a free-standing (010) film of 8 cation layers cut from polar orthorhombic (Pca21) HfO2 (polar axis c, bare) was studied in r²SCAN on r²SCAN+rVV10 geometries (remark: not checked against measurements), where its specific surface energy (mean of both faces) equals 2.08 J/m², its total energy relative to the bulk m-phase (P21/c) equals 488.7 meV per cation, its energy of the parent bulk crystal relative to the bulk monoclinic (P21/c) phase equals 61.7 meV per cation and its unsigned vacuum potential jump ΔV_vac between opposite faces equals 0.00 eV.